Simulation summary

With LDA, we obtain for Ga4HfSc in Pmmm (SL with (m, n) = (1, 1)) a theoretical band gap of 0.0 eV.
Calculations on FeRuTa6 in Amm2 (SL with (m, n) = (1, 1)) with HSE06 yield a theoretical band gap of 0.0 eV.
With r2SCAN, we obtain for Y3GaN in Pm-3m a theoretical band gap of 0.0 eV.
With HISS+SOC, we obtain for AlSnTi6 in P-3m1 (SL with (m, n) = (2, 2)) a theoretical band gap of 0.0 eV.
With HSE06, we obtain for Cu6InSn in P-6m2 (1 + 1 superlattice) a theoretical band gap of 0.0 eV.
With r2SCAN, we obtain for ordered InSe0.5S0.5 in P4/nmm (SL with (m, n) = (2, 2)) a theoretical band gap of 0.0 eV.
Calculations on CHf2Mg in R-3m with HSE06 yield a theoretical band gap of 0.0 eV.
With HSE06, we obtain for Mg4CoCu3 in P4/mmm a theoretical band gap of 0.0 eV.